crystal; system; theory; remark; result
amorphous oxide of Ga and Zn in the atomic ratio 1:1; O atom (bonded to 2 Ga and 2 Zn at 1.89 to 2.16 Å), defect-free, melt-quenched sample 5; r2SCAN with semicore states; "such values missed their lab check; a learned potential made the glass"; ¹⁷O quadrupole coupling C_Q (eQV_zz/h) -3.61 MHz
β-Si₃N₄(0001) with NH₂ and NH coverages of 6.0 and 6.0 nm⁻²; band of the symmetric N-H stretch of NH2 bonded to Hf (3 modes per cell) at the reacting site after the step N-HfCl(NH2)2* + NH3 → N-Hf(NH2)3* + HCl (earlier: HfCl4 binds at N-H and loses Cl as HCl, then NH3 replaces the grafted group's Cl with NH2, releasing HCl (twice)), in-plane cell area of 1.5 nm²; r2SCAN+rVV10; "not checked against measurements; the product may have lower forms"; IR band intensity per simulation cell (electric field along the surface normal) 0.4 km/mol